Formula & System & Functional & Remark & IE shift vs. bare film (from bulk E$_{v}$, avg. of both faces) [eV] \\
\hline
a free-standing (110) film of 6 cation layers cut from tetragonal (P42/nmc) Hf0.5Zr0.5O2 & indexed on a 3.6 × 3.6 × 5.2 Å cell, Hf and Zr in alternate planes, with 3 H2O taken up on each face per 26 Å² cell & HSE06 on r2SCAN+rVV10 geometries & not checked against measurements; the bare film is only metastable; some molecules are loosely bound and turn easily; sensitive to the arrangement of H & -1.97 \\
a free-standing (011) film of 8 cation layers cut from polar orthorhombic (Pca21) ZrO2 & polar axis c, at -1.5% biaxial strain, with 1 × (OH⁻ added on the positive face and H⁺ added on the negative face) per 37 Å² cell & one-shot HSE06 on r2SCAN+rVV10 orbitals and geometries & not checked against measurements; the bare film is only metastable; sensitive to the arrangement of H & 0.20 \\
slab model of the orthorhombic Pca21 HfO$_{2}$ (101) surface (free-standing, 4 cation layers) & polar along c, added OH⁻/H⁺ ion pairs at 1 per 36 Å² cell, anion on the positive face and cation on the negative & HSE06 on r2SCAN+rVV10 geometries & not checked against measurements; the bare film is only metastable; sensitive to the arrangement of H & 0.01 \\